the reaction 3 RhCp(CO)2(g) + 8 SiH3Cl(g) → Rh3Si4(s) + 3 CpH(g) + 4 SiCl2(g) + 6 CO(g) + 21/2 H2(g) was studied in RPBE//rev-vdW-DF2 (remark: this method missed its lab check, putting depositions too far uphill), where its electronic energy of reaction equals 4.35 eV, its thermodynamic driving force as ΔG of reaction at 200 °C, each gas at 1 bar equals -3.79 eV, its thermodynamic driving force as ΔG of reaction at 300 °C, each gas at 1 bar equals -5.33 eV and its thermodynamic driving force as ΔG of reaction at 400 °C, each gas at 1 bar equals -6.88 eV.
the gas-phase reaction TeH(NiPr2) → TeH2 + iPrN=CMe2 was studied in ωB97M-V//PBE0-D3(BJ) (remark: not checked against measurements), where its enthalpy of reaction at 298 K equals 11.4 kJ mol⁻¹, its Gibbs energy change on reaction at 298 K and 1 bar equals -41 kJ mol⁻¹, its Gibbs energy change on reaction at 500 K and 1 bar equals -77 kJ mol⁻¹ and its Gibbs energy change on reaction at 700 K and 1 bar equals -112 kJ mol⁻¹.
the aqueous cleavage of the Si-O bond of Si(OSi(OH)3)2F-OSi(OH)3 (a cluster model of SiO2) by HF2⁻ (with 3 extra explicit water molecules and 1 M etchant, via an associative route) was studied in PBE0-D3(BJ)/SMD//B3LYP-D4 (remark: this method missed its lab check; the change with temperature is unreliable), where its log10 of the Eyring rate constant per bond (s⁻¹) at 80 °C and 1 M etchant equals 4.2.
single Zr atom on freestanding 1T-HfS₂ monolayer with two S vacancies at nearest sites on opposite faces was studied in RPBE on r2SCAN+rVV10 geometries (remark: the same calculation in r2SCAN+rVV10 missed its lab check; includes a lasting relaxation of the sheet), where its transition-state energy relative to the isolated atom, for passage through the sheet equals -3.43 eV and its energy of the penetration transition state referenced to the adatom on the pristine sheet equals 1.19 eV.